Within r2SCAN+D3(BJ), Te-site P (P_Te) in GeBiTe3 in P-31m (on 1 of 18 sublattice sites) is found to have a substitution energy E_sub of 1.19 eV.
Within PBEsol, a neutral vacant Si site (Va_Si) (site 2 of 6) in Si5C in P-4m2 (48-atom supercell) (remark: doubtful) is found to have a N(E) within ~0.4 eV of E_F of 0.151 states/eV per atom.